{"compound": "saddle point for H migration into the Pt(111) surface", "system": "weakest-bound atom of a 10.6 atoms/nm² H adlayer (5 per supercell), between its preferred adsorption site and its preferred subsurface site in the top 2.15 Å, others still adsorbed", "method": "rev-vdW-DF2", "vertical position of H above the clean surface's outermost atoms [Å]": -0.91, "nearest-neighbor H–Pt distance [Å]": 1.70, "shortest distance from this hydrogen atom to another hydrogen atom of the layer [Å]": 2.28, "Bader effective charge of H [e]": 0.07}